First-principles data

compound & space group & case & method & remark & result \\
\hline
interstitial H in amorphous In-Ga-Zn-O with an In:Ga:Zn atomic ratio of 1:4:1 & - & - & HSE & a learned potential made the glass; not checked against measurements; in r2SCAN it would probably ionise first at some sites & standard deviation over sites of the lowest single-hop barrier (charge -1, H moves among the metals) 0.39 eV \\
amorphous InGaZnO4 & - & In atom (bonded to 5 O; to 6 O without the defect; 2.37 Å from the defect) at an O vacancy (charge 0; the missing O was bonded to 1 In, 2 Ga and 1 Zn; nearest metals Ga at 1.5 Å, Ga at 1.7 Å, Zn at 2.2 Å, In at 2.4 Å and Ga at 3.5 Å) & r²SCAN & such values missed their lab check, which had only other elements; a learned potential made the glass; the sign means little, as η is near 1 & quadrupole coupling C_Q of ¹¹⁵In -252 MHz; field-gradient asymmetry η 0.91 \\
ZB InAs & - & Se_As defect, q = +1 & HSE & - & on-site force constant of Se (in any direction) 6.2 eV/Å² \\
dissociation of [Ir(OH)4(H2O)2]⁻ into [Ir(OH)5(H2O)]²⁻ and H⁺ in water & - & - & r2SCAN-D4/SMD//B3LYP-D4 with no outer waters and a literature proton hydration energy & the same calculation in ωB97M-V/SMD missed its lab check; the method's mean absolute error on like measurements is 4.0 log units & pKa at 25 °C 14.8 \\
CuZrSi2 & No. 129 & geometry optimized at the r²SCAN level & r2SCAN+SOC & - & product ρλ of resistivity and mean free path (constant mean free path, along a) 13.3 ×10⁻¹⁶ Ω m²; product ρλ of resistivity and mean free path (constant mean free path, along c) 22.7 ×10⁻¹⁶ Ω m²; product ρλ of resistivity and mean free path (constant mean free path, from the conductivity's mean over directions) 15.5 ×10⁻¹⁶ Ω m² \\
atomic Al adsorbed on Ru(10-11) & - & - & r2SCAN+rVV10//rev-vdW-DF2 & the same calculation in rev-vdW-DF2 missed its lab check & formation energy (against Al(s)) -1.55 eV \\
gas-phase reaction SiMe3Cl + H2O → SiMe2Cl(OH) + CH4 & - & - & r2SCAN-D4//PBE0-D3(BJ) & not checked against measurements; the barrier from the reactants' complex may be much higher & activation enthalpy at 298 K (one step, from separated reactants) 166.4 kJ/mol \\
(110) ZnF2 surface & - & reaction Zn(HCOO)2* → Zn vacancy + Zn(HCOO)2(g) at a top Zn atom (originally bonded to 5 F), lateral cell area of 1.65 nm² & rev-vdW-DF2//r2SCAN+rVV10 & not checked against measurements; a state may be metastable & desorption energy of the etch product 3.28 eV \\
heavily carbon-doped GaAs (F-43m, 1.4×10²¹ dopant atoms/cm³ on 6.25% of the arsenic sites) & - & periodic charge-neutral doping, pristine r2SCAN lattice constants & r²SCAN & the same calculation in HSE06 missed its lab check & change from spin-orbit coupling in the optical effective mass (undoped host with as many holes in rigid bands) 17 % \\
monoclinic HfO2 & P21/c & W on Hf's site, charge +1, spin 1/2, about C1 symmetry, nucleus: Hf with 7 O at 2.04 to 2.23 Å, 3.42 Å from the atom with the most spin & r2SCAN on HSE06 geometries & hardly checked against measurements for such a metal; the isotropic part lacks core polarization & isotropic ¹⁷⁷Hf hyperfine coupling a 27.1 MHz; axial ¹⁷⁷Hf hyperfine coupling b (A∥ = a + 2b) 0.92 MHz \\
Si(100)-2×1:H, with a single H on every dimer atom & - & reaction Mo(MeCp)(CO)2(NO) → Mo(CO)2(NO)* + MeCp* (opening one of the surface's Si-Si bonds; Mo(MeCp)(CO)2(NO) = dicarbonyl(methylcyclopentadienyl)(nitrosyl)molybdenum), lateral cell area: 1.18 nm² & rev-vdW-DF2//r2SCAN+rVV10 & r2SCAN+rVV10 missed its lab check on barriers; a lower path may exist & activation barrier (from the adsorbed state) 2.71 eV; transition-state energy (relative to the separated reactants) 2.18 eV \\
amorphous Si3N4 film surface with NH2 and NH site densities of 4.3 and 4.3 nm⁻², respectively & - & reaction N-H* + SiH4 → N-SiH3* + H2, 10 Pa gas pressure, 1.16 nm² cell & transition-state theory on optB88-vdW//r2SCAN+rVV10 & r2SCAN+rVV10 missed its lab check on sticking probabilities; its edge-sharing tetrahedra may be unusually reactive; one patch of a glass that a learned potential made; the saddle may be that of another motion; the slab has a lower form & log10 of the net rate per site in s⁻¹, ignoring competing reactions (150 °C) -12.8; log10 of the net rate per site in s⁻¹, ignoring competing reactions (250 °C) -10.2; log10 of the net rate per site in s⁻¹, ignoring competing reactions (350 °C) -8.5; log10 of the net rate per site in s⁻¹, ignoring competing reactions (450 °C) -7.2 \\
alpha-quartz SiO2 & - & As_Si–Va_O center, spin magnetic moments of 1 and 0 μB in charge states +2 and +1, respectively, metastable in charge state +2 & HSE & - & mass-weighted displacement ΔQ between the charge states (+2/+1) 3.11 amu^½ Å; largest displacement of an atom between the charge states (+2/+1) 0.31 Å \\
W in place of one Si atom in the top plane of the Si-terminated hexagonal MoSi2(10-11) surface & - & - & r2SCAN+rVV10 on rescaled rev-vdW-DF2 geometries & the same calculation in rev-vdW-DF2 missed its lab check on pure metals & substitution energy (W taken from solid W, Si returned to solid Si) 2.40 eV; segregation energy (from the like site 4.5 Å deep, negative if this site is favored) -0.25 eV \\
gaseous N,N'-dimethyl-2,4-pentanediimine (enamine) (Hnacnac) & - & C atom (bonded to N and 2 C; C-N 1.30 Å, C-C 1.43 to 1.51 Å), free gas-phase molecule & HSE06 ΔSCF on r2SCAN+rVV10 geometries & - & core-level C 1s binding energy (from the vacuum level, calibrated to one measured line) 290.90 eV; core-level C 1s binding-energy shift (relative to C bonded to 4 H in gaseous CH4) 0.06 eV \\
dissociative electron capture by gaseous PbOF2 to give PbOF + F⁻ & - & - & B2GP-PLYP-D3(BJ)//ωB97X-D3(BJ) & not checked against measurements & thermochemical threshold energy at 0 K -1.17 eV \\
ordered Hf0.5Zr0.5O2 & No. 7 & Sb_Hf defect, polar orthorhombic phase, Hf and Zr in alternate (001) planes, charge -2, spin 1/2, about C1 symmetry, nucleus: Hf with 7 O at 2.01 to 2.22 Å, 3.44 Å from the atom with the most spin & PBEsol on HSE06 geometries & hardly checked against measurements for such a metal; this charge is never the stable one; a lower, rearranged state exists; the isotropic part lacks core polarization & isotropic ¹⁷⁷Hf hyperfine coupling a 14.1 MHz; axial ¹⁷⁷Hf hyperfine coupling b (A∥ = a + 2b) -0.87 MHz \\
dissociative electron capture by gaseous PbH3 to give PbH2 + H⁻ & - & - & CCSD(T)//ωB97X-D3(BJ) & not checked against measurements & thermochemical threshold energy at 0 K 0.58 eV \\
the gas-phase dissociation ScCp3⁺ → ScCp2 + Cp⁺ & - & - & ωB97M-V//ωB97X-D3(BJ) & not checked against measurements & dissociation energy at 0 K 4.50 eV \\
Si substituting for Al at the Σ5 (310)[001] symmetric tilt grain boundary in CsCl-type NiAl & - & substituting on the most open Al site, one solute atom per 0.78 nm² & r²SCAN & not checked against measurements & segregation energy from a substitutional site in bulk NiAl (negative if bound) 0.25 eV \\
bare Mo(110) & - & dichlorobis(cyclopentadienyl)hafnium adsorbed, 1.12 nm² cell & transition-state theory on optB88-vdW//r2SCAN+rVV10 & not checked against measurements & Arrhenius activation energy of molecular desorption (250 °C) 2.00 eV; log10 of the rate constant of molecular desorption in s⁻¹ (150 °C) -5.7; log10 of the rate constant of molecular desorption in s⁻¹ (250 °C) -1.1; log10 of the rate constant of molecular desorption in s⁻¹ (350 °C) 2.0; log10 of the rate constant of molecular desorption in s⁻¹ (450 °C) 4.2 \\
a-InGaZnO (In:Ga:Zn = 4:1:1) & - & O atom (neighbours In at 2.09 Å (which has 5 O), In at 2.18 Å (5 O), In at 2.27 Å (5 O), In at 2.41 Å (5 O); 2.61 Å from the defect) at an O vacancy (charge 0; the missing O was bonded to 2 In and 1 Ga; nearest metals In at 1.6 Å, In at 1.8 Å, Ga at 2.8 Å, In at 3.2 Å and In at 3.9 Å), 1 eV smearing, energy calibration from the experimental ZnO peak position & LAK with a full core hole on r2SCAN geometries & not checked against measurements; a learned potential made the glass; includes a lasting rearrangement of the glass & peak cross-section of the O K-edge absorption (1st of 4 peaks) 1.08 Mb; peak cross-section of the O K-edge absorption (2nd of 4 peaks) 0.85 Mb; peak cross-section of the O K-edge absorption (3rd of 4 peaks) 0.35 Mb; peak cross-section of the O K-edge absorption (4th of 4 peaks) 0.45 Mb \\
ZB GaAs & - & Mg_Ga defect, q = -1, defect density 1×10²⁰ cm⁻³, without phonon-carrier scattering & r2SCAN + T-matrix and Boltzmann transport & this method missed its lab check on dopants that give free carriers; the defect's scattering is probably a little low & mean phonon-defect scattering rate from the force-constant change alone (0.5 THz) 0.019 ns⁻¹; mean phonon-defect scattering rate from the force-constant change alone (1 THz) 0.40 ns⁻¹; mean phonon-defect scattering rate from the force-constant change alone (1.5 THz) 4.7 ns⁻¹; mean phonon-defect scattering rate from the force-constant change alone (2 THz) 49 ns⁻¹; mean phonon-defect scattering rate from the force-constant change alone (3 THz) 27 ns⁻¹; mean phonon-defect scattering rate from the force-constant change alone (4 THz) 1.8 ns⁻¹ \\
amorphous gallium-zinc oxide (1:5 Ga:Zn) & - & O atom (bonded to 4 Zn; 3.21 Å from the defect) at interstitial H (charge -1; as a hydroxyl; nearest metals Zn at 2.2 Å, Ga at 2.3 Å, Zn at 2.5 Å, Zn at 2.6 Å and Zn at 2.7 Å) & r²SCAN & such values missed their lab check; a learned potential made the glass; metals trap two of the electrons, and in HSE06 such forms are almost never as stable as charge +1; includes a lasting rearrangement of the glass & quadrupole coupling C_Q of ¹⁷O -3.20 MHz; field-gradient asymmetry η 0.74 \\